Computed values

crystal; system; functional; nearest Mo neighbor distance of the Sn solute [Å]; Bader charge of the tin solute [e]; Sn solute Voronoi volume [Å³]
Sn at the Σ7 symmetric tilt grain boundary of bcc Mo with boundary plane (321) and tilt axis [-111]; most stable site, one solute atom per 0.93 nm²; r2SCAN; 2.77; -0.18; 19.4